We ran r2SCAN+rVV10 on the etch step *Al + *NH2 + HCl(g) + H2O(g) → *Al-Cl + H2O(g) + NH3(g) (HCl turning NH2 into NH3, with H2O as the proton's relay) on slab of AlN(10-10) with one NH2 adsorbed at each top-layer Al site and one H at each top-layer N site (0.93 nm² cell) and found that its calculated band gap of the thin slab before the reaction step, including surface states is 4.14 eV and its calculated gap between the highest occupied and lowest unoccupied levels of the thin slab, surface states included, after the step and loss of any gaseous product is 4.07 eV. We ran r2SCAN+rVV10 on the reaction Sn(tfac)3* + F* + Htfac(g) → Sn(tfac)4* + HF(g) (tfac = trifluoroacetylacetonate) at a top Sn atom (originally bonded to 6 F) on SnF4(001) surface (1.65 nm² cell) (remark: not checked against measurements; a state is an ion pair, not a neutral adsorbed molecule; a state may be metastable; crowded by its periodic images) and found that its reaction energy of the ligand's uptake is 0.15 eV.